Calculated properties

r²SCAN shifted to the HSE06 gap predicts that PrHf3F15 (R3m) has a refractive index at 589 nm (across c) of 1.53 and a refractive index at 589 nm (along c) of 1.54.
r²SCAN+rVV10 shifted to the HSE06 gap predicts that monoclinic La₃YSe₆ (P2₁/c) has a refractive index at 589 nm (perpendicular to the ab plane) of 2.73, a refractive index at 589 nm (along a) of 2.75 and a refractive index at 589 nm (along b) of 2.84.
r²SCAN+rVV10 shifted to the HSE06 gap predicts that monoclinic IrSbBr₆ (C2) has a refractive index at 589 nm (nearly perpendicular to the ab plane) of 2.44, a refractive index at 589 nm (along b) of 2.56 and a refractive index at 589 nm (at 5° from a) of 2.57.
r²SCAN+U shifted to the HSE06 gap gives rhombohedral MgNiCm₂O₆ (R-3) a refractive index at 589 nm (across c) of 2.61 and a refractive index at 589 nm (along c) of 2.55.
r²SCAN+U shifted to the HSE06 gap predicts that monoclinic Ni₃Mo₂O₈(TeO₃) (C2/m) has a refractive index at 589 nm (at 12° from c) of 2.22, a refractive index at 589 nm (along b) of 2.30 and a refractive index at 589 nm (at 26° from a) of 2.33.
r²SCAN shifted to the HSE06 gap gives AgCuPu2O8 (P-1) a refractive index at 589 nm (at 45° from a) of 2.81, a refractive index at 589 nm (at 44° from b) of 3.26 and a refractive index at 589 nm (at 47° from a) of 5.27.
r²SCAN shifted to the HSE06 gap predicts that LuGaTeO6 (P312) has a refractive index at 589 nm (across c) of 1.92 and a refractive index at 589 nm (along c) of 1.88.
r²SCAN+rVV10 shifted to the HSE06 gap gives monoclinic C₆H₇BrO₄ (P2₁) a refractive index at 589 nm (along b) of 1.65, a refractive index at 589 nm (at 37° from a) of 1.68 and a refractive index at 589 nm (at 25° from c) of 1.72.
r²SCAN+rVV10 shifted to the HSE06 gap predicts that monoclinic Na₂PmDyTe₄ (P2/m) has a refractive index at 589 nm (perpendicular to the ab plane) of 2.79, a refractive index at 589 nm (along b) of 3.13 and a refractive index at 589 nm (along a) of 3.13.
r²SCAN shifted to the HSE06 gap gives BaLa2MgO5 (Immm) a refractive index at 589 nm (along a) of 2.03, a refractive index at 589 nm (along b) of 2.02 and a refractive index at 589 nm (along c) of 2.04.
r²SCAN+U shifted to the HSE06 gap predicts that SrGa3Cr9O19 (P63/mmc) has a refractive index at 589 nm (across c) of 2.16 and a refractive index at 589 nm (along c) of 2.12.
r²SCAN+rVV10 shifted to the HSE06 gap gives Fr2MnS2 (Ibam) a refractive index at 589 nm (along a) of 2.11, a refractive index at 589 nm (along b) of 2.11 and a refractive index at 589 nm (along c) of 2.24.
r²SCAN shifted to the HSE06 gap predicts that tetragonal Zn₂GeSiN₄ (I-4) has a refractive index at 589 nm (across c) of 2.23 and a refractive index at 589 nm (along c) of 2.22.
r²SCAN shifted to the HSE06 gap predicts that tetragonal Cs₂VOF₅ (I4mm) has a refractive index at 589 nm (across c) of 1.57 and a refractive index at 589 nm (along c) of 1.70.
r²SCAN+rVV10 shifted to the HSE06 gap predicts that Sc3SI4Br3 (P3m1) has a refractive index at 589 nm (across c) of 2.37 and a refractive index at 589 nm (along c) of 2.23.
r²SCAN+rVV10 shifted to the HSE06 gap gives K3Ce2TiS6 (C2/m) a refractive index at 589 nm (perpendicular to the ab plane) of 2.11, a refractive index at 589 nm (at 15° from a) of 2.32 and a refractive index at 589 nm (at 15° from b) of 2.46.